DFT results

[r²SCAN] Hf3ZnO [No. 63], (130) slab: electron work function = 3.9 eV
[r²SCAN] Cr2B [No. 140], (332) slab, non-spin-polarized: electron work function = 4.7 eV; vs expt.: Cr2B (phase not stated): work function 2.58 eV (298 K)